molybdenum silicide MoSi2 [Pnma]
functional: r2SCAN
density of states within about 0.4 eV of the Fermi level: 0.098 states/eV per atom

hexagonal delafossite ScCuO2
functional: PBEsol+U
theoretical band gap: 2.98 eV
measured: ScCuO2 (phase not stated): optical gap = 3.3 eV

manganese iridium oxide Mn2IrO4 [Imma], Imma chemical order, 62% hetero-pairs
functional: v2-sregTM
remark: not the ground state
density of states within about 0.4 eV of the Fermi level: 0.540 states/eV per atom
spin polarisation near the Fermi level: -31.62 %
largest spin moment on one atom: 4.318 μB

CsIO3 [R3m], ε_biax = -2.4% in the (0001) plane
functional: PBEsol
remark: without LO-TO splitting
top optical phonon: 698 cm-1

barium aluminum zirconium oxide BaAl2ZrO6 [P21/c], ε_biax = -2.4% in the (001) plane
functional: r2SCAN
volume: 13.3 Å³/atom

TiGeSe4O12 [P-1]
functional: PBEsol
remark: doubtful
hole mass (harmonic mean over directions): 2.766 m_e

CoIr2In3 [P-3m1]
functional: PBEsol
bulk modulus: 177 GPa

perovskite KNiF3 [Pm-3m], ε_biax = +1.5% in the (001) plane
functional: r2SCAN
remark: doubtful
hole mass (harmonic mean over directions): 8.454 m_e

nickel vanadium sulfide NiV2S4 [C2/m]
functional: PBEsol
mean distance from the V site to its 6 nearest neighbours: 2.354 Å

NbS2 [P63/mmc], -3% uniaxial strain along [11-20]
functional: r²SCAN+D3(BJ)
lattice constant a: 3.349 Å
lattice constant c: 23.67 Å
density: 4.630 g/cm³
mean distance to the nearest neighbour: 2.458 Å
shortest distance from S to its first shell of neighbours: 2.457 Å
longest distance from S to its first shell of neighbours: 2.481 Å
measured: unstrained NbS2 (rhombohedral, R3m): density = 4.4 g/cm³ (298 K)

C2N2O6S2 [C2/c], at 6 GPa
functional: r²SCAN+D3(BJ)
remark: doubtful
hole mass (harmonic mean over directions): 4.551 m_e

C20H16Br2 [P-1], at 1.5 GPa
functional: r²SCAN+D3(BJ)
mean electron mass: 1.31 m_e